With scalar-relativistic LDA, we obtain for the Be + Bi system (two neutral atoms in free space) (lowest-lying state found, central collision (b = 0), energy in the centre-of-mass frame) (remark: not checked against measurements) a distance of closest approach at 300 eV of 0.625 Å, a distance of closest approach at 1000 eV of 0.4097 Å and a distance of closest approach at 3000 eV of 0.2617 Å.

Calculations on the O + La system (two neutral atoms in free space) (lowest-lying state found, central collision (b = 0), energy in the centre-of-mass frame) with scalar-relativistic r²SCAN (remark: not checked against measurements; the basis may hold a barely bound electron too tightly) yield a distance of closest approach at 3000 eV of 0.3123 Å.

With scalar-relativistic LDA, we obtain for the Kr + Ru system (two neutral atoms in free space) (lowest-lying state found, central collision (b = 0), energy in the centre-of-mass frame) (remark: not checked against measurements) a distance of closest approach at 1000 eV of 0.646 Å and a distance of closest approach at 3000 eV of 0.4633 Å.

With scalar-relativistic r²SCAN, we obtain for the Ru + Rh system (two neutral atoms in free space) (lowest-lying state found, central collision (b = 0), energy in the centre-of-mass frame) (remark: not checked against measurements) a distance of closest approach at 1000 eV of 0.690 Å and a distance of closest approach at 3000 eV of 0.4909 Å.

Calculations on the Ar + Nb system (two neutral atoms in free space) (lowest-lying state found, central collision (b = 0), energy in the centre-of-mass frame) with scalar-relativistic MP2 (remark: not checked against measurements) yield a distance of closest approach at 1 eV of 2.166 Å, a distance of closest approach at 3 eV of 1.941 Å, a distance of closest approach at 10 eV of 1.657 Å, a distance of closest approach at 30 eV of 1.368 Å, a distance of closest approach at 100 eV of 1.060 Å and a distance of closest approach at 300 eV of 0.808 Å.

Calculations on the Na + Ta system (two neutral atoms in free space) (lowest-lying state found, central collision (b = 0), energy in the centre-of-mass frame) with scalar-relativistic MP2 (remark: not checked against measurements) yield a distance of closest approach at 300 eV of 0.734 Å, a distance of closest approach at 1000 eV of 0.524 Å and a distance of closest approach at 3000 eV of 0.360 Å.

Calculations on the Y + Ag system (two neutral atoms in free space) (lowest-lying state found, central collision (b = 0), energy in the centre-of-mass frame) with scalar-relativistic MP2 (remark: not checked against measurements; less sure, as one determinant describes the pair poorly) yield a distance of closest approach at 30 eV of 1.429 Å.

With scalar-relativistic Hartree-Fock, we obtain for the Y + Nb system (two neutral atoms in free space) (lowest-lying state found, central collision (b = 0), energy in the centre-of-mass frame) (remark: not checked against measurements) a distance of closest approach at 3 eV of 2.021 Å, a distance of closest approach at 10 eV of 1.707 Å, a distance of closest approach at 30 eV of 1.448 Å, a distance of closest approach at 100 eV of 1.164 Å, a distance of closest approach at 300 eV of 0.913 Å and a distance of closest approach at 1000 eV of 0.653 Å.

With scalar-relativistic CCSD(T), we obtain for the Mg + Mo system (two neutral atoms in free space) (lowest-lying state found, central collision (b = 0), energy in the centre-of-mass frame) (remark: not checked against measurements; less sure, as one determinant describes the pair poorly) a distance of closest approach at 3 eV of 1.967 Å, a distance of closest approach at 10 eV of 1.608 Å and a distance of closest approach at 300 eV of 0.723 Å.

With scalar-relativistic PBE0, we obtain for the B + Xe system (two neutral atoms in free space) (lowest-lying state found, central collision (b = 0), energy in the centre-of-mass frame) (remark: not checked against measurements) a distance of closest approach at 1 eV of 2.110 Å, a distance of closest approach at 3 eV of 1.813 Å, a distance of closest approach at 10 eV of 1.489 Å, a distance of closest approach at 30 eV of 1.210 Å, a distance of closest approach at 100 eV of 0.895 Å and a distance of closest approach at 300 eV of 0.638 Å.

With scalar-relativistic ωB97M-V, we obtain for the Cl + I system (two neutral atoms in free space) (lowest-lying state found, central collision (b = 0), energy in the centre-of-mass frame) (remark: not checked against measurements) a distance of closest approach at 1 eV of 1.866 Å, a distance of closest approach at 3 eV of 1.787 Å, a distance of closest approach at 10 eV of 1.625 Å, a distance of closest approach at 30 eV of 1.414 Å, a distance of closest approach at 100 eV of 1.130 Å and a distance of closest approach at 300 eV of 0.847 Å.

With scalar-relativistic CCSD(T), we obtain for the Si + Pb system (two neutral atoms in free space) (lowest-lying state found, central collision (b = 0), energy in the centre-of-mass frame) (remark: not checked against measurements; less sure, as one determinant describes the pair poorly) a distance of closest approach at 1000 eV of 0.592 Å.

With scalar-relativistic Hartree-Fock, we obtain for the He + Ta system (two neutral atoms in free space) (lowest-lying state found, central collision (b = 0), energy in the centre-of-mass frame) (remark: not checked against measurements; lacks spin-orbit coupling, which matters here) a distance of closest approach at 1 eV of 1.736 Å, a distance of closest approach at 3 eV of 1.457 Å, a distance of closest approach at 10 eV of 1.186 Å, a distance of closest approach at 30 eV of 0.934 Å and a distance of closest approach at 100 eV of 0.668 Å.

With scalar-relativistic ωB97M-V, we obtain for an isolated pair of neutral B and In atoms (lowest electronic state found, head-on collision, by centre-of-mass energy) (remark: not checked against measurements) a distance of closest approach at 1 eV of 1.695 Å, a distance of closest approach at 3 eV of 1.575 Å, a distance of closest approach at 10 eV of 1.354 Å, a distance of closest approach at 30 eV of 1.096 Å, a distance of closest approach at 100 eV of 0.821 Å and a distance of closest approach at 300 eV of 0.609 Å.

Calculations on the Rb + Tc system (two neutral atoms in free space) (lowest-lying state found, central collision (b = 0), energy in the centre-of-mass frame) with scalar-relativistic LDA (remark: not checked against measurements) yield a distance of closest approach at 1000 eV of 0.648 Å and a distance of closest approach at 3000 eV of 0.4643 Å.

With scalar-relativistic PBE0, we obtain for the Rb + Xe system (two neutral atoms in free space) (lowest-lying state found, central collision (b = 0), energy in the centre-of-mass frame) (remark: not checked against measurements) a distance of closest approach at 1000 eV of 0.701 Å and a distance of closest approach at 3000 eV of 0.4919 Å.